First-principles data

baddeleyite-type hafnia, copper–sulfur defect pair (Cu(i)–S(O))
functional: DFT-r2SCAN
remark: a level of S_O–Cu_i may be missing
metastable transition level above valence band (+5/+4): 0.13 eV
metastable transition level above valence band (+4/+3): 0.87 eV
metastable transition level above valence band (+3/+2): 0.54 eV
metastable transition level above valence band (+1/0): 4.13 eV
metastable transition level above valence band (0/-1): 3.77 eV